Computed values

When Zr8Pd5Pt3Sn2Ge2Si4 (Cm) is calculated with r²SCAN+rVV10, the effective mass of electrons is 0.73 mₑ.
We ran HSE06 hybrid DFT on Cs2Rb2HgBi2 (R-3m, #166) and found that its effective mass of electrons is 0.24 mₑ.
We ran r2SCAN meta-GGA on AgAlTe2 (silver aluminum ditelluride) (P21/c, #14) and found that its effective mass of electrons is 0.14 mₑ.
We ran r2SCAN meta-GGA on wolframite-type indium orthovanadate and found that its effective mass of electrons is 2.83 mₑ.
When CdN6 (C2, #5) is calculated with DFT (PBEsol), the effective mass of electrons is 0.81 mₑ.
We ran rev-vdW-DF2 on InGaS2 (P63mc, #186) and found that its effective mass of electrons is 0.15 mₑ.
We ran r2SCAN meta-GGA on AgAuO3 (Cc, #9) and found that its effective mass of electrons is 1.15 mₑ.
When Ca2Mn3ReO16 (Cm, #8) is calculated with rVV10, the effective mass of electrons is 2.29 mₑ.